Fe<sub>3</sub>Co<sub>3</sub>Ni<sub>4</sub> (space group P4mm) was studied in PBE, where its volume equals 11 Å³ per atom.

Sr<sub>2</sub>ZrRuO<sub>6</sub> (space group C2/m) was studied in revTPSS (remark: doubtful: it includes the strain energy of another functional's geometry), where its heat of formation equals -2.5 eV/atom.

LaBiFe2O6 (space group R3) (+1% biaxial strain in the (0001) plane) was studied in LDA, where its net spin moment equals 0.0 μB per atom.

Within PBE+D3(BJ), NbMoSe2Te2 (space group P3m1) is found to have a mass density of 7.347 g/cc, a mean NN distance of 2.628 Å, an a-axis lattice constant of 3.452 Å, a c-axis lattice parameter of 13.19 Å and an average distance from the Nb site to its 6 nearest neighbors of 2.681 Å.